r²SCAN on r²SCAN+rVV10 geometries gives the reaction Si-C + HBr → Si-Br + H-C of one molecule with one Si-C bond in H-free amorphous silicon oxycarbide with 9 at.% C (Si₄₂C₁₀O₆₄ model) (at one 1.97 Å Si–C bond selected for a low transition-state energy, attacked Si coordinated by 2 O and 2 C, leaving C by 4 Si at 84°, 104° and 129° to that bond) (remark: the same calculation in r2SCAN+rVV10 missed its lab check on reaction energies; the glass is a bond-switching model) a reaction energy relative to the gas-phase molecule and the pristine glass (negative = exothermic) of 0.77 eV. r²SCAN+rVV10 gives the reaction O-SiH2(NEt2)* + H2O → O-SiH2(OH)* + HNEt2 (co-reactant's ligand exchange; following O-H* + SiH2(NEt2)2 → O-SiH2(NEt2)* + HNEt2; the grafted Si is bonded to one O of the surface) on hydroxylated m-HfO₂(1̄11) with 2.3 terminal and 2.3 bridging OH groups per nm² (surface cell area 1.31 nm²) (remark: not checked against measurements; the by-product is still bonded) an energy of the adsorbed products relative to the separated reactants, before desorption of -0.62 eV and a product desorption energy of 0.17 eV. r²SCAN+rVV10//rev-vdW-DF2 gives H₂O₂(ads) → 2 OH(ads) on Mo(110) with 10.7 preadsorbed O atoms per nm² (1.12 nm² surface supercell) (remark: not checked against measurements; an adsorbed state may be short-lived; the layer has a lower arrangement that the search missed) a reaction energy for separately adsorbed reactants and products of -5.52 eV. HSE06-D3(BJ)//r²SCAN+rVV10 predicts that the reaction O-H* + (O)2Zr(NEtMe)2* → (O)3Zr(NEtMe)* + HNEtMe (later ligand exchange; following O-H* + Zr(NEtMe)4 → O-Zr(NEtMe)3* + HNEtMe and then O-H* + O-Zr(NEtMe)3* → (O)2Zr(NEtMe)2* + HNEtMe; the grafted Zr is bonded to four O of the surface) on hydroxylated monoclinic ZrO₂(1̄11), with 4.5 bridging OH per nm² (1.33 nm² surface cell) (remark: not checked against measurements; the initial surface has a lower form) has a reaction energy to the separated products, at the best site found of 0.80 eV.